First-principles data

zirconium diboride (ZrB2) (#191), Ta in solid solution, rich limits set by the pure elements or spontaneous vacancies, ignoring other compounds / r2SCAN (remark: this method missed its lab check; may not be converged with the cell's size; this route is in doubt) / Zr-rich equilibrium activation enthalpy of diffusion via V_Zr, with its most stable site as the zero of energy: 11.79 eV / activation energy for Zr-vacancy-mediated diffusion at equilibrium under B-rich conditions, referenced to the most stable site: 8.59 eV
ZrN (Fm-3m), dissolved Ca, rich limits set by the pure elements or spontaneous vacancies, ignoring other compounds / r2SCAN (remark: this method missed its lab check) / Zr-rich equilibrium activation enthalpy of diffusion via V_Zr, with its most stable site as the zero of energy: 6.66 eV / activation energy for Zr-vacancy-mediated diffusion at equilibrium under N-rich conditions, referenced to the most stable site: 4.44 eV
zirconium disilicide (ZrSi2) (#63), Y in solid solution, rich limits set by the pure elements or spontaneous vacancies, ignoring other compounds / optB86b-vdW on r2SCAN geometries (remark: the same calculation in r2SCAN missed its lab check) / Zr-rich equilibrium activation enthalpy of diffusion via V_Zr, with its most stable site as the zero of energy: 8.61 eV / activation energy for Zr-vacancy-mediated diffusion at equilibrium under Si-rich conditions, referenced to the most stable site: 6.60 eV